{"formula": "Mg₅SrO₆", "sg": "C2/m, no. 12", "xc": "HSE", "mean distance from Mg to its 6 nearest neighbours [Å]": 2.174}
{"formula": "Zr₂Hf₂Mg₃SrSb₈", "sg": "C2/m, no. 12", "xc": "r²SCAN", "mean distance from Mg to its 6 nearest neighbours [Å]": 3.047, "mean distance from Sr to its 6 nearest neighbours [Å]": 3.128}